Calculated properties

## P2O5-SiO2 glass with an atomic ratio Si:P of 8:1 (model composition Si$_{32}$P$_4$O$_{74}$), one N2 molecule, at one cell's bottleneck, in a ring of 11 Si, 1 P and 12 O atoms, centred 2.09 Å from the nearest atom of the undisturbed glass, closest contact N to O 2.52 Å, at the transition state
r2SCAN+rVV10 results
remark: the glass is a bond-switching model
atoms-in-molecules (AIM) net molecular charge: -0.02 e
intramolecular bond distance: 1.111 Å
maximum atomic displacement of the glass: 0.57 Å
ΔE$_{strain}$ of the amorphous host: 0.43 eV

## amorphous SiOCN containing 11 atomic percent hydrogen (modeled as Si$_{40}$O$_{40}$N$_{18}$C$_{10}$H$_{14}$), one H2O molecule, at one cell's bottleneck, in a ring of 10 Si, 3 C, 2 N and 5 O atoms, centred 2.29 Å from the nearest atom of the undisturbed glass, closest contact H to O 1.59 Å, at the transition state
r2SCAN+rVV10 results
remark: the glass is a bond-switching model; for the intact gas, which may also react with the glass
atoms-in-molecules (AIM) net molecular charge: -0.03 e
largest bond distance within the molecule: 0.972 Å
maximum atomic displacement of the glass: 0.17 Å
ΔE$_{strain}$ of the amorphous host: 0.23 eV

## low-density a-SiO$_2$, one CO2 molecule, at one cell's lowest site, centred 2.85 Å from the nearest atom of the undisturbed glass, closest contact C to O 2.86 Å, at rest
r2SCAN+rVV10 results
remark: the glass is a bond-switching model
atoms-in-molecules (AIM) net molecular charge: -0.01 e
largest bond distance within the molecule: 1.169 Å
maximum atomic displacement of the glass: 0.03 Å
ΔE$_{strain}$ of the amorphous host: 0.00 eV

## hydrogenated amorphous silicon carbonitride (SiCN:H) with 21% H (modelled as Si46N32C26H28), one H2O molecule, at one cell's bottleneck, in a ring of 9 Si, 4 C and 5 N atoms, centred 1.68 Å from the nearest atom of the undisturbed glass, closest contact H to N 1.52 Å, at the transition state
r2SCAN+rVV10 results
remark: the glass is a bond-switching model; for the intact gas, which may also react with the glass
atoms-in-molecules (AIM) net molecular charge: -0.08 e
largest bond distance within the molecule: 1.005 Å
maximum atomic displacement of the glass: 0.42 Å
ΔE$_{strain}$ of the amorphous host: 0.53 eV

## organosilicate glass (SiCOH) with one methyl group to three Si (modelled as Si30C10O55H30), one CO molecule, at one cell's bottleneck, in a ring of 12 Si and 12 O atoms, centred 1.68 Å from the nearest atom of the undisturbed glass, closest contact O to H 2.33 Å, at the transition state
r2SCAN+rVV10 results
remark: the glass is a bond-switching model
atoms-in-molecules (AIM) net molecular charge: -0.02 e
intramolecular bond distance: 1.139 Å
maximum atomic displacement of the glass: 1.15 Å
ΔE$_{strain}$ of the amorphous host: 0.25 eV

## hydrogenated a-SiCN containing 39 atom % H (Si$_{36}$N$_{22}$C$_{28}$H$_{54}$ supercell), one CO2 molecule, at one cell's bottleneck, in a ring of 12 Si, 5 C and 7 N atoms, centred 1.79 Å from the nearest atom of the undisturbed glass, closest contact O to H 1.99 Å, at the transition state
r2SCAN+rVV10 results
remark: the glass is a bond-switching model; for the intact gas, which may also react with the glass
atoms-in-molecules (AIM) net molecular charge: -0.05 e
largest bond distance within the molecule: 1.171 Å
maximum atomic displacement of the glass: 1.10 Å
ΔE$_{strain}$ of the amorphous host: 0.70 eV

## hydrogenated amorphous carbon (a-C:H) with 36% H (modelled as C96H54), one Cl2 molecule, at one cell's lowest site, centred 1.5 Å from the nearest atom of the undisturbed glass, closest contact Cl to H 2.18 Å, at rest
r2SCAN+rVV10 results
remark: the glass is a bond-switching model; for the intact gas, which may also react with the glass
atoms-in-molecules (AIM) net molecular charge: -0.04 e
intramolecular bond distance: 1.980 Å
maximum atomic displacement of the glass: 1.14 Å
ΔE$_{strain}$ of the amorphous host: 0.77 eV

## Si$_4$O$_5$N$_2$ in the amorphous state, one CH4 molecule, at one cell's lowest site, centred 2.84 Å from the nearest atom of the undisturbed glass, closest contact H to O 2.54 Å, at rest
r2SCAN+rVV10 results
remark: a learned potential made the glass
atoms-in-molecules (AIM) net molecular charge: 0.00 e
largest bond distance within the molecule: 1.090 Å
maximum atomic displacement of the glass: 0.12 Å
ΔE$_{strain}$ of the amorphous host: 0.05 eV

## organosilicate glass (SiCOH) with 25% of its bridges as Si-CH$_2$-Si (Si$_{32}$C$_{16}$O$_{48}$H$_{32}$ model), one H2 molecule, at one cell's bottleneck, in a ring of 9 Si, 1 C and 8 O atoms, centred 2.17 Å from the nearest atom of the undisturbed glass, closest contact H to H 2.06 Å, at the transition state
r2SCAN+rVV10 results
remark: the glass is a bond-switching model
atoms-in-molecules (AIM) net molecular charge: 0.00 e
intramolecular bond distance: 0.738 Å
maximum atomic displacement of the glass: 0.30 Å
ΔE$_{strain}$ of the amorphous host: 0.08 eV

## Sc$_2$O$_3$ in the amorphous state, one H2O molecule, at one cell's lowest site, centred 2.03 Å from the nearest atom of the undisturbed glass, closest contact H to O 1.34 Å, at rest
r2SCAN+rVV10 results
remark: a learned potential made the glass; bonds of the glass change; for the intact gas, which may also react with the glass
atoms-in-molecules (AIM) net molecular charge: -0.11 e
largest bond distance within the molecule: 1.075 Å
maximum atomic displacement of the glass: 0.70 Å
ΔE$_{strain}$ of the amorphous host: 1.47 eV

## Si$_2$N$_2$O in the amorphous state, one N2 molecule, at one cell's bottleneck, in a ring of 6 Si, 5 N and 1 O atoms, centred 1.83 Å from the nearest atom of the undisturbed glass, closest contact N to N 2.33 Å, at the transition state
r2SCAN+rVV10 results
remark: a learned potential made the glass; for the intact gas, which may also react with the glass
atoms-in-molecules (AIM) net molecular charge: -0.14 e
intramolecular bond distance: 1.116 Å
maximum atomic displacement of the glass: 0.51 Å
ΔE$_{strain}$ of the amorphous host: 1.42 eV

## hydrogenated amorphous silicon carbide (SiC:H) with 42% H (modelled as Si40C44H60), one HF molecule, at one cell's bottleneck, in a ring of 9 Si and 9 C atoms, centred 1.58 Å from the nearest atom of the undisturbed glass, closest contact H to H 1.51 Å, at the transition state
r2SCAN+rVV10 results
remark: the glass is a bond-switching model
atoms-in-molecules (AIM) net molecular charge: -0.08 e
intramolecular bond distance: 0.956 Å
maximum atomic displacement of the glass: 0.66 Å
ΔE$_{strain}$ of the amorphous host: 0.46 eV